Calculated properties

aqueous Si–O bond cleavage by H2O, assisted by H$_{3}$PO$_{4}$, in the low-k organosilicate model cluster Si(CH$_{3}$)$_{2}$(OH)-OSiH$_{3}$ (3 extra explicit H2O, [etchant] = 1 M, associative pathway) was studied in ωB97M-V/C-PCM//B3LYP-D4 (remark: this method missed its lab check; the change with temperature is unreliable), where its log10 of the Eyring rate per bond in s⁻¹ (80 °C, 1 mol/L of etchant) equals -4.7 and its log10 of the Eyring rate per bond in s⁻¹ (160 °C, 1 mol/L of etchant) equals -3.5.
Within r²SCAN on PBEsol geometries, randomly distributed H_N substitutional defects in Mo$_{2}$N (space group I4$_{1}$/amd) (12.0 defects per 100 lattice sites, i.e. 36% of the N sublattice) (remark: the perfect host distorts too; even the perfect host changes shape in PBEsol, so it may not keep this structure) is found to have a rough share of the projected density of states at the Fermi level (on Mo) of 97 %, a rough share of the projected density of states at the Fermi level (on N) of 3 % and a rough share of the projected density of states at the Fermi level (on H) of 0.0 %.
Within ωB97M-V//ωB97X-D3(BJ), the gas-phase ion-pair formation e⁻ + AsFCl → AsF⁺ + Cl⁻ + e⁻ (remark: not checked against measurements) is found to have a thermochemical threshold energy at 0 K of 8.97 eV.
Within HSE06, an oxygen vacancy near the a-Al$_{2}$O$_{3}$/β-Ga$_{2}$O$_{3}$($\bar{2}$01) interface (at a depth of 0.7 Å in amorphous Al$_{2}$O$_{3}$ from interface 2, with 2 Al and 2 Ga nearest neighbors) (remark: one site in one model; a metastable level; a lower structure may be missing; this method missed its lab check) is found to have a transition level above valence band of β-Ga2O3 (+2/+1) of 3.85 eV, a transition level below conduction band of β-Ga2O3 (+2/+1) of 0.34 eV, a transition level above valence band of amorphous Al2O3 (+2/+1) of 3.14 eV and a transition level below conduction band of amorphous Al2O3 (+2/+1) of 2.30 eV.